DFT results

A Cl atom (bonded to Hf, and to 2 Zn of the surface) of intact adsorbed HfCl4 on fluorinated wurtzite ZnO(10-10) with 11.9 F per nm² (coverage 0.75 per nm²) was studied in r2SCAN ΔSCF on r2SCAN+rVV10 geometries (remark: its lab check passed, but had no case like this; the surface is metastable, as it has a lower form; at best metastable, as a reacted form is lower; a bond of the surface opens), where its core-level Cl 2p3/2 binding energy (from the vacuum level of the adsorbate-free surface, calibrated to one measured line) equals 206.04 eV.
Within HSE06 ΔSCF on r2SCAN+rVV10 geometries, a Cl atom (bonded to Al of the surface) of reacted SiHCl3 (split into Cl2HSi (on Al and N) and Cl (on Al)) on pristine AlN (10-10) facet (coverage 1.08 per nm²) (remark: its lab check passed, but had no case like this; other products may be lower) is found to have a core-level Cl 2p3/2 binding energy (from the vacuum level of the adsorbate-free surface, calibrated to one measured line) of 203.80 eV.
A Cl atom (bonded to Mo; accepting an H bond from O; one of 4 alike) of intact adsorbed MoOCl4 on hydroxylated anatase TiO2(001) surface (4.7 terminal OH/nm²) (coverage 0.78 per nm²) was studied in PBEsol ΔSCF on r2SCAN+rVV10 geometries (remark: its lab check passed, but had no case like this; the real surface's full reconstruction is left out), where its core-level Cl 2p3/2 binding energy (from the vacuum level of the adsorbate-free surface, calibrated to one measured line) equals 204.40 eV.
Within HSE06 ΔSCF on r2SCAN+rVV10 geometries, a Cl atom (bonded to C of the surface) of reacted AlCl3 (split into AlCl2 (on O) and CH3Cl (with CH3 from the slab, with no bond to the surface)) on α-cristobalite SiO2(101) with 4.9 OCH3 per nm² (coverage 0.61 per nm²) (remark: its lab check passed, but had no case like this; other products may be lower) is found to have a core-level Cl 2p3/2 binding energy (from the vacuum level of the adsorbate-free surface, calibrated to one measured line) of 204.32 eV.
A Cl atom (bonded to 2 F, and to O of the surface) of intact adsorbed ClF3 on OH-terminated m-ZrO2(-111) (4.5 bridging OH nm⁻²) (coverage 0.75 per nm²) was studied in PBEsol ΔSCF on r2SCAN+rVV10 geometries (remark: its lab check passed, but had no case like this; at best metastable, as a reacted form is lower; less sure, as electrons probably drifted into a level that the hole pulls down), where its core-level Cl 2p3/2 binding energy (from the vacuum level of the adsorbate-free surface, calibrated to one measured line) equals 207.97 eV.
Within PBEsol ΔSCF on r2SCAN+rVV10 geometries, a Cl atom (in ClZr; bonded to Zr) of the adsorbed product of the step O-H* + (O)2ZrCl2* → (O)3ZrCl* + HCl (earlier: ZrCl4 binds at O-H and loses Cl as HCl, then the grafted group loses Cl as HCl to another O-H) on α-Al2O3 (0001) (hydroxylated, bridging OH: 15.3 nm⁻²) (coverage 0.73 per nm²) (remark: its lab check passed, but had no case like this; the product may have lower forms) is found to have a core-level Cl 2p3/2 binding energy (from the vacuum level of the adsorbate-free surface, calibrated to one measured line) of 202.82 eV.
A Cl atom (bonded to Al, and to Ga of the surface) of intact adsorbed AlMe2Cl on pristine GaN (10-10) facet (coverage 1.01 per nm²) was studied in r2SCAN ΔSCF on r2SCAN+rVV10 geometries (remark: its lab check passed, but had no case like this; at best metastable, as a reacted form is lower), where its core-level Cl 2p3/2 binding energy (from the vacuum level of the adsorbate-free surface, calibrated to one measured line) equals 204.39 eV.
A Cl atom (bonded to Zr) of intact adsorbed ZrCl4 on amorphous HfO2 with 6.7 F per nm² (coverage 0.84 per nm²) was studied in r2SCAN ΔSCF on r2SCAN+rVV10 geometries (remark: its lab check passed, but had no case like this; one small patch, and a learned potential made the glass; the surface is metastable, as it has a lower form; a bond of the surface opens), where its core-level Cl 2p3/2 binding energy (from the vacuum level of the adsorbate-free surface, calibrated to one measured line) equals 204.73 eV.
A Cl atom (bonded to Al; accepting 2 H bonds from N) of intact adsorbed AlMe2Cl on (10-10)-oriented β-Si3N4 with surface concentrations of 4.5 × 10¹⁴ NH2/cm² and 4.5 × 10¹⁴ NH/cm² (coverage 0.76 per nm²) was studied in HSE06 ΔSCF on r2SCAN+rVV10 geometries (remark: its lab check passed, but had no case like this), where its core-level Cl 2p3/2 binding energy (from the vacuum level of the adsorbate-free surface, calibrated to one measured line) equals 203.14 eV.
Within HSE06 ΔSCF on r2SCAN+rVV10 geometries, a Cl atom (bonded to Ga of the surface) of reacted SiH2Cl2 (split into SiH2 (on O) and 2 × Cl (on Ga)) on clean β-Ga2O3(010) slab (coverage 0.73 per nm²) (remark: its lab check passed, but had no case like this; the surface is metastable, as it has a lower form; other products may be lower) is found to have a core-level Cl 2p3/2 binding energy (from the vacuum level of the adsorbate-free surface, calibrated to one measured line) of 204.47 eV.
Within PBEsol ΔSCF on r2SCAN+rVV10 geometries, a Cl atom (bonded to W, and to 2 Rh of the surface; Cl-W 2.89 Å, Cl-surface Rh 2.43 to 2.45 Å) of intact adsorbed WOCl4 on clean Rh(111) (coverage 1.01 per nm²) (remark: its lab check passed, but had no case like this; partly dissociated, with a bond stretched by over 18%; at best metastable, as a reacted form is lower) is found to have a core-level Cl 2p3/2 binding energy (from the Fermi level, calibrated to one measured line) of 198.49 eV.
An added Cl atom (bonded to 1 Al at 2.18 Å and 1 In at 2.58 Å with an angle of 108°; 2.1 Å into the amorphous Al2O3 from the interface) at an O vacancy with added Cl (charge +1; 2.1 Å into the amorphous Al2O3 from the interface) in a stack of amorphous Al2O3 on amorphous InGaZnO4 was studied in HSE06 ΔSCF (remark: atoms' shifts narrowly missed their lab check; one small model of the interface; includes a wider rearrangement of the stack), where its core-level Cl 2p3/2 binding energy (on a scale that puts the mean O 1s line of the amorphous Al2O3 at 531 eV, calibrated to one measured line of each element) equals 199.90 eV.